formula	symmetry	case	functional	remark	result
ReCa2O4	I4/mmm	constrained to the Ca2MnO4 lattice	r2SCAN	-	average nearest-neighbor distance 1.979 angstrom; average Re-site bond length (6 nearest neighbors) 1.914 angstrom
Nb2CoAl4	Cm	spins alternating (010) planes	r2SCAN	-	cell volume per atom 15 Å³ per atom
LaMg5	F-43m	-	HSE06	without LO-TO splitting	highest-frequency Γ mode without LO–TO splitting 322 1/cm
TiCr2AlC2 (chromium titanium aluminum carbide)	P6_3/mmc	uniaxial strain ε = -2% along [0001]	r2SCAN	-	net magnetization 0.5 μ_B/atom
Bi2MgO4	C2/m	pressure: 3 GPa	PBEsol	-	hole effective mass (harmonic mean over directions) 0.851 m_e
SnSr3S	Pm-3m	-	PBEsol+SOC	-	formation energy per atom -1.1 eV/atom
Na3Ag3As2	R-3m	on the lattice of Na3Ag3Sb2	GW (G0W0@r2SCAN)	-	calculated energy gap 0.9 eV
Sc3Sn2N4	R-3m	-	PBEsol	-	lowest zone-center optical phonon frequency (negative if imaginary) -195.4 1/cm
SbSc3Se6	P21/m	-	rev-vdW-DF2	-	hole effective mass (harmonic mean over directions) 0.609 m_e
D0a Pt3Nb	-	(100) in-plane biaxial strain of +1%	WC	-	DOS within ~0.2 eV of EF 0.603 states/eV per atom
C20H20S2	P-1	pressure: 2 GPa	HSE06+D3(BJ)	without LO-TO splitting	highest-frequency Γ mode without LO–TO splitting 3250 1/cm
V2Pt3S6Se4	P3m1	on the lattice of Nb2Pt3S6Se4	rev-vdW-DF2	-	DOS within ~0.4 eV of EF 0.419 states/eV per atom; spin polarisation near the Fermi level 61.49 %; maximum local spin moment 1.272 μ_B